A sheet of CrWMo2As4I4 was studied in LDA, where its magnetization M equals 0.04 μ_B/atom.